{"formula": "In7Te10", "sg": "R32, rhombohedral", "case": "temperature: 300", "xc": "Boltzmann equation in PET-OMAD, on a structure that the potential relaxed and DFT didn't", "orientationally averaged κph at T = 300 K from the BTE with MLIP force constants [W/(m K)]": 0.41, "lattice contribution to the thermal conductivity at 300 K, maximum over all directions (Boltzmann transport, machine-learnt potential) [W/(m K)]": 0.56, "Boltzmann-transport lattice thermal conductivity κl along the poorest-conducting direction at 300 K from a machine-learned force field [W/(m K)]": 0.34, "max/min LTC anisotropy at 300 K (MLIP-BTE)": 1.66, "direction-averaged LTC in the isotopically pure limit at 300 K (MLP-based phonon BTE) [W/(m K)]": 0.41, "MLIP-predicted mean relative line width of the phonon modes at 300 K from the Peierls-Boltzmann equation [%]": 2.69}
{"formula": "CdBe4Te5", "sg": "I-4, tetragonal", "xc": "HSEsol", "cell volume per atom [Å^3/atom]": 23.9}
{"formula": "Gd2WO6", "sg": "P212121, orthorhombic", "xc": "r2SCAN+U", "G-modulus [GPa]": 61, "E [GPa]": 161}
{"formula": "CaGeF6", "sg": "R-3, rhombohedral", "xc": "HSE", "computed minimum direct energy gap [eV]": 9.03}
{"formula": "Sr3Si2As4", "sg": "C2/c", "xc": "r²SCAN", "LTC in the direction of easiest heat flow at 300 K from the phonon Boltzmann equation at the r2SCAN level [W/(m K)]": 3.83}
{"formula": "ilmenite-type MnGeO3", "sg": "R-3", "xc": "derived from displacements and Berry phases for the dielectric response (r2SCAN+U)", "lowest IR-active phonon frequency [cm^-1]": 205}
{"formula": "Ag3TaS4", "sg": "P-43m", "xc": "HSE", "computed minimum direct energy gap [eV]": 3.38, "computed Eg (with SOC) [eV]": 2.66, "ρ [g/cm^3]": 4.51, "energy above the convex hull of competing phases [meV atom⁻¹]": -63}
{"formula": "YHf2B6", "sg": "P6/mmm, hexagonal", "xc": "r²SCAN", "maximum zone-center phonon frequency without the nonanalytic correction [cm^-1]": 782}